At the r²SCAN level, Nb impurity at the (11-22) symmetric tilt boundary with [1-100] tilt axis in hexagonal close-packed Ru (one solute atom per 0.95 nm²) (remark: not checked against measurements; the host has moments that may be an artifact) shows a free-surface segregation energy from a substitutional site in bulk Ru (negative if bound) (solute at its most stable site on either fracture surface) of -0.45 eV.